DFT results

We ran hybrid DFT (HSE06) on Ge on Si's site next to a vacancy of Si in diamond cubic Si [Fd-3m] (charge +1, spin 1/2, about Cs symmetry, nucleus: Si with 4 Si at 2.36 Å, 5.92 Å from the atom with the most spin) (remark: sensitive to the k-mesh) and found that its net spin on the atom (in its Voronoi cell) is 0.016 electrons, its net s spin on the atom (in its PAW sphere) is 0.001 electrons and its net p spin on the atom (in its PAW sphere) is 0.006 electrons.